Simulation summary

[r²SCAN+SOC + Boltzmann transport with a constant mean free path] KS2Zr (R-3m, No. 166), r2SCAN-optimized geometry (remark: not checked against measurements; the lattice has imaginary phonons at 295 K in one or more functionals): transverse Lorentz-force magnetoresistance Δρ/ρ (mean over three axes, B × MFP = 100 T nm) = 0.28 %, transverse Lorentz-force magnetoresistance Δρ/ρ (mean over three axes, B × MFP = 1000 T nm) = 19 %, longitudinal orbital MR (three-axis average, field × mean free path = 100 T nm) = 0.087 %, longitudinal orbital MR (three-axis average, field × mean free path = 1000 T nm) = 6.4 %
[r²SCAN + Boltzmann transport with a constant mean free path] CaCu2Si2 (I4/mmm), r2SCAN structure (remark: not checked against measurements): transverse Lorentz-force magnetoresistance Δρ/ρ (mean over three axes, B × MFP = 100 T nm) = 0.49 %, transverse Lorentz-force magnetoresistance Δρ/ρ (mean over three axes, B × MFP = 1000 T nm) = 19 %, longitudinal orbital MR (three-axis average, field × mean free path = 100 T nm) = 0.20 %, longitudinal orbital MR (three-axis average, field × mean free path = 1000 T nm) = 9.1 %
[HSE06 + Boltzmann transport with a constant mean free path] RuSiTa (Ima2, No. 46), r2SCAN-relaxed structure, c < a < b (remark: not checked against measurements): transverse Lorentz-force magnetoresistance Δρ/ρ (mean over three axes, B × MFP = 100 T nm) = 2.2 %, transverse Lorentz-force magnetoresistance Δρ/ρ (mean over three axes, B × MFP = 1000 T nm) = 78 %, longitudinal orbital MR (three-axis average, field × mean free path = 100 T nm) = 0.56 %, longitudinal orbital MR (three-axis average, field × mean free path = 1000 T nm) = 14 %
[PBEsol + Boltzmann transport with a constant mean free path] AgMo6Se8 Chevrel phase, r2SCAN-optimized geometry (remark: not checked against measurements): transverse Lorentz-force magnetoresistance Δρ/ρ (mean over three axes, B × MFP = 100 T nm) = 1.6 %, transverse Lorentz-force magnetoresistance Δρ/ρ (mean over three axes, B × MFP = 1000 T nm) = 46 %, longitudinal orbital MR (three-axis average, field × mean free path = 100 T nm) = 1.1 %, longitudinal orbital MR (three-axis average, field × mean free path = 1000 T nm) = 26 %
[PBEsol + Boltzmann transport with a constant mean free path] gamma′-AlPt3, r2SCAN-optimized geometry (remark: not checked against measurements; the lattice has imaginary phonons at 295 K in one or more functionals): transverse Lorentz-force magnetoresistance Δρ/ρ (mean over three axes, B × MFP = 100 T nm) = 0.71 %, transverse Lorentz-force magnetoresistance Δρ/ρ (mean over three axes, B × MFP = 1000 T nm) = 30 %, longitudinal orbital MR (three-axis average, field × mean free path = 100 T nm) = 0.53 %, longitudinal orbital MR (three-axis average, field × mean free path = 1000 T nm) = 22 %
[PBEsol + Boltzmann transport with a constant mean free path] Li2Si (R-3m), r2SCAN structure (remark: not checked against measurements): transverse Lorentz-force magnetoresistance Δρ/ρ (mean over three axes, B × MFP = 100 T nm) = 0.24 %, transverse Lorentz-force magnetoresistance Δρ/ρ (mean over three axes, B × MFP = 1000 T nm) = 18 %, longitudinal orbital MR (three-axis average, field × mean free path = 100 T nm) = 0.18 %, longitudinal orbital MR (three-axis average, field × mean free path = 1000 T nm) = 12 %
[LAK + Boltzmann transport with a constant mean free path] CaAg (Cmcm), r2SCAN structure, axes a < c < b (remark: not checked against measurements): transverse Lorentz-force magnetoresistance Δρ/ρ (mean over three axes, B × MFP = 100 T nm) = 1.6 %, transverse Lorentz-force magnetoresistance Δρ/ρ (mean over three axes, B × MFP = 1000 T nm) = 36 %, longitudinal orbital MR (three-axis average, field × mean free path = 100 T nm) = 0.63 %, longitudinal orbital MR (three-axis average, field × mean free path = 1000 T nm) = 12 %
[r²SCAN + Boltzmann transport with a constant mean free path] BePd3 (Cmcm, No. 63), crystal structure from r2SCAN, cell edges a, c, b in order of increasing length (remark: not checked against measurements): transverse Lorentz-force magnetoresistance Δρ/ρ (mean over three axes, B × MFP = 100 T nm) = 1.5 %, transverse Lorentz-force magnetoresistance Δρ/ρ (mean over three axes, B × MFP = 1000 T nm) = 34 %, longitudinal orbital MR (three-axis average, field × mean free path = 100 T nm) = 0.80 %, longitudinal orbital MR (three-axis average, field × mean free path = 1000 T nm) = 16 %
[r²SCAN+SOC + Boltzmann transport with a constant mean free path] Chevrel phase LiMo6S8, r2SCAN-optimized geometry (remark: not checked against measurements): transverse Lorentz-force magnetoresistance Δρ/ρ (mean over three axes, B × MFP = 100 T nm) = 1.9 %, transverse Lorentz-force magnetoresistance Δρ/ρ (mean over three axes, B × MFP = 1000 T nm) = 48 %, longitudinal orbital MR (three-axis average, field × mean free path = 100 T nm) = 1.1 %, longitudinal orbital MR (three-axis average, field × mean free path = 1000 T nm) = 27 %
[r²SCAN + Boltzmann transport with a constant mean free path] Bi3CuZr5 (P63/mcm, No. 193), r2SCAN-optimized geometry (remark: not checked against measurements): transverse Lorentz-force magnetoresistance Δρ/ρ (mean over three axes, B × MFP = 100 T nm) = 3.1 %, transverse Lorentz-force magnetoresistance Δρ/ρ (mean over three axes, B × MFP = 1000 T nm) = 59 %, longitudinal orbital MR (three-axis average, field × mean free path = 100 T nm) = 1.5 %, longitudinal orbital MR (three-axis average, field × mean free path = 1000 T nm) = 20 %
[PBEsol + Boltzmann transport with a constant mean free path] BLuPt2 (P6222, No. 180), r2SCAN-optimized geometry (remark: not checked against measurements): transverse Lorentz-force magnetoresistance Δρ/ρ (mean over three axes, B × MFP = 100 T nm) = 2.7 %, transverse Lorentz-force magnetoresistance Δρ/ρ (mean over three axes, B × MFP = 1000 T nm) = 100 %, longitudinal orbital MR (three-axis average, field × mean free path = 100 T nm) = 0.95 %, longitudinal orbital MR (three-axis average, field × mean free path = 1000 T nm) = 17 %
[r²SCAN + Boltzmann transport with a constant mean free path] Ni2PSn (Pnma, No. 62), crystal structure from r²SCAN, cell edges b, c, a in order of increasing length (remark: not checked against measurements): transverse Lorentz-force magnetoresistance Δρ/ρ (mean over three axes, B × MFP = 100 T nm) = 3.1 %, transverse Lorentz-force magnetoresistance Δρ/ρ (mean over three axes, B × MFP = 1000 T nm) = 46 %, longitudinal orbital MR (three-axis average, field × mean free path = 100 T nm) = 1.5 %, longitudinal orbital MR (three-axis average, field × mean free path = 1000 T nm) = 16 %
[HSE06 + Boltzmann transport with a constant mean free path] ε-hafnium(II) hydride, r2SCAN-optimized geometry (remark: not checked against measurements): transverse Lorentz-force magnetoresistance Δρ/ρ (mean over three axes, B × MFP = 100 T nm) = 1.5 %, transverse Lorentz-force magnetoresistance Δρ/ρ (mean over three axes, B × MFP = 1000 T nm) = 70 %, longitudinal orbital MR (three-axis average, field × mean free path = 100 T nm) = 0.75 %, longitudinal orbital MR (three-axis average, field × mean free path = 1000 T nm) = 23 %
[LAK + Boltzmann transport with a constant mean free path] LaRh2Ge2 (I4/mmm), r2SCAN structure (remark: not checked against measurements): transverse Lorentz-force magnetoresistance Δρ/ρ (mean over three axes, B × MFP = 100 T nm) = 0.72 %, transverse Lorentz-force magnetoresistance Δρ/ρ (mean over three axes, B × MFP = 1000 T nm) = 23 %, longitudinal orbital MR (three-axis average, field × mean free path = 100 T nm) = 0.28 %, longitudinal orbital MR (three-axis average, field × mean free path = 1000 T nm) = 11 %
[LAK + Boltzmann transport with a constant mean free path] Li2PdSb (F-43m, No. 216), r2SCAN-optimized geometry (remark: not checked against measurements): transverse Lorentz-force magnetoresistance Δρ/ρ (mean over three axes, B × MFP = 100 T nm) = 0.51 %, transverse Lorentz-force magnetoresistance Δρ/ρ (mean over three axes, B × MFP = 1000 T nm) = 18 %, longitudinal orbital MR (three-axis average, field × mean free path = 100 T nm) = 0.45 %, longitudinal orbital MR (three-axis average, field × mean free path = 1000 T nm) = 16 %
[PBEsol + Boltzmann transport with a constant mean free path] face-centered cubic elemental potassium, r2SCAN-optimized geometry (remark: not checked against measurements): transverse Lorentz-force magnetoresistance Δρ/ρ (mean over three axes, B × MFP = 100 T nm) = 0.00 %, transverse Lorentz-force magnetoresistance Δρ/ρ (mean over three axes, B × MFP = 1000 T nm) = 0.003 %, longitudinal orbital MR (three-axis average, field × mean free path = 100 T nm) = 0.00 %, longitudinal orbital MR (three-axis average, field × mean free path = 1000 T nm) = 0.002 %